A (100)-oriented surface of Zr4BN3 in #221 was studied in BEEF-vdW, on RPBE's structures, where its ΔE_ads of O* (DFT, BEEF-vdW) equals -1.56 eV. bismuthyl nitrate in #54 was studied in the RPA on parting layers (on PBEsol's orbitals, with r²SCAN+D4's spacing and relaxation), where its E_exf (RPA) equals 15.6 meV Å⁻². A tellurium interstitial defect (Te_i) in bixbyite indium oxide was studied in a hydrogen-like model (on r²SCAN's band mass) (remark: a hydrogen-like estimate), where its donor depth below Ec equals 0.03 eV. Within r²SCAN, NbNi12Ga3 in #123 is found to have a ΔHf of -0.29 eV per atom. Sc2TiO5 in Cmcm was studied in r²SCAN, where its self-trapping energy EST of a hole equals 0.584 eV and its hole polaron level above the VBM equals 1.93 eV. Ta3In in #123 was studied in r²SCAN+rVV10, where its G equals 85 GPa and its modulus of elasticity equals 219 GPa. Within r²SCAN, indium monosulfide in #58 is found to have a ΔHf of -0.70 eV per atom. In experiments on it, the formation enthalpy is -138.1 kJ/mol (298.15 K). chalcopyrite lithium indium diselenide was studied in HSE06, where its calculated smallest direct band-gap energy Eg,dir equals 2.61 eV. Measurements on LiInSe2 (Pna21) find a band gap of 2.83 eV (298 K). lithium magnesium germanate in #7 was studied in r²SCAN, where its magnetic moment equals 0.00 μ_B/atom. The (110) surface of AgZn2InTe4 in I-4 was studied in r²SCAN (remark: may be polar), where its surface energy equals 0.35 J/m2. La8Ga2Ti2O19 in #2 was studied in r²SCAN, where its atomic volume equals 15.9 Å^3/atom. Within r²SCAN+rVV10, LiYbBi in #62 is found to have a ΔHf of -0.90 eV per atom.